Computed values

Sc<sub>2</sub>SbTe (P4/mmm), (110) facet, thickness t = 11.6 Å | LDA | work function: 4.00 eV
Ir<sub>3</sub>Si, (101) film, ca. 11 Å thick, outermost iridium exchanged for platinum | HSE06 | work function: 5.18 eV